Simulation summary

crystal  symmetry  system  method  net spin moment [μB/atom]
Cd1 Eu6 In1  P-6m2, #187  -  r2SCAN  5.73
Ni2OSBr2  Pmm2  at 4.5 GPa  r2SCAN+rVV10  0.33
Ba2RuSnO6  C2/m  on the lattice of Sr2RuSnO6  WC  0.20
Fe1 La4 Mn3 Si4  Pmm2, #25  +1.5% biaxial strain in the (001) plane  PBEsol  0.42